DFT results

CoCp(CO)2 adsorbed on bare Co(0001), molecularly adsorbed at 1.19 per nm² | vdW-DF2 | shortest interfacial C-Co bond, adsorbate C to substrate Co: 1.88 Å